DFT results

| Formula | Symmetry | Method | Result |
|---|---|---|---|
| Al6C3N2 | #166 | r2SCAN meta-GGA | mean phonon frequency 487 cm-1; Debye temperature of the mean phonon frequency 934 K; widest phonon gap 0 cm-1; zero point energy 90.5 meV/atom; isochoric specific heat at 298 K 0.783 J/(g K) |
| Th3P4-type La3Te4 | - | r2SCAN+rVV10 | mean phonon frequency (La) 86 cm-1; mean phonon frequency (Te) 98 cm-1 |
| C2Ca11N10 | #136 | r2SCAN meta-GGA | mean phonon frequency (Ca) 212 cm-1; mean phonon frequency (C) 838 cm-1; mean phonon frequency (N) 429 cm-1 |
| LiMnO4 | Cmcm | r2SCAN meta-GGA | mean phonon frequency (Li) 290 cm-1; mean phonon frequency (Mn) 447 cm-1; mean phonon frequency (O) 444 cm-1 |
| AuGeP3Si | #8 | r2SCAN meta-GGA | mean phonon frequency (Au) 70 cm-1; mean phonon frequency (Ge) 185 cm-1; mean phonon frequency (Si) 329 cm-1; mean phonon frequency (P) 306 cm-1 |
| AgCaFTe | #129 | r2SCAN meta-GGA | mean phonon frequency (Ag) 78 cm-1; mean phonon frequency (Ca) 164 cm-1; mean phonon frequency (Te) 99 cm-1; mean phonon frequency (F) 232 cm-1 |
| EuCuAs (europium copper arsenide) | #194 | r2SCAN meta-GGA | mean phonon frequency (Eu) 88 cm-1; mean phonon frequency (Cu) 141 cm-1; mean phonon frequency (As) 155 cm-1 |
| GaCrO3 (gallium chromium oxide) | #15 | r2SCAN+U | mean phonon frequency (Ga) 253 cm-1; mean phonon frequency (Cr) 323 cm-1; mean phonon frequency (O) 498 cm-1 |
| CaAlSiH | P3m1 | r2SCAN meta-GGA | mean phonon frequency (Ca) 148 cm-1; mean phonon frequency (Al) 291 cm-1; mean phonon frequency (Si) 269 cm-1; mean phonon frequency (H) 960 cm-1 |
| O6SbTiY | #149 | r2SCAN meta-GGA | mean phonon frequency (Y) 163 cm-1; mean phonon frequency (Ti) 308 cm-1; mean phonon frequency (Sb) 235 cm-1; mean phonon frequency (O) 450 cm-1 |
| K2AgP (potassium silver phosphide) | #63 | r2SCAN+rVV10 | mean phonon frequency (K) 109 cm-1; mean phonon frequency (Ag) 97 cm-1; mean phonon frequency (P) 213 cm-1 |
| orthorhombic osmium diboride | - | r2SCAN meta-GGA | mean phonon frequency (Os) 164 cm-1; mean phonon frequency (B) 624 cm-1 |
| CaIn2Se4 (calcium indium selenide) | #66 | r2SCAN+rVV10 | mean phonon frequency (Ca) 125 cm-1; mean phonon frequency (In) 124 cm-1; mean phonon frequency (Se) 136 cm-1 |
| C4H6FN3Zn | I-42d | r2SCAN+rVV10 | mean phonon frequency (Zn) 187 cm-1; mean phonon frequency (C) 851 cm-1; mean phonon frequency (N) 750 cm-1; mean phonon frequency (H) 1629 cm-1; mean phonon frequency (F) 257 cm-1 |
| MgHgSn2As4 (magnesium mercury tin arsenide) | #82 | r2SCAN+rVV10 | mean phonon frequency (Mg) 244 cm-1; mean phonon frequency (Hg) 61 cm-1; mean phonon frequency (Sn) 133 cm-1; mean phonon frequency (As) 164 cm-1 |
| RbNaO (rubidium sodium oxide) | #129 | r2SCAN meta-GGA | mean phonon frequency (Rb) 82 cm-1; mean phonon frequency (Na) 214 cm-1; mean phonon frequency (O) 253 cm-1 |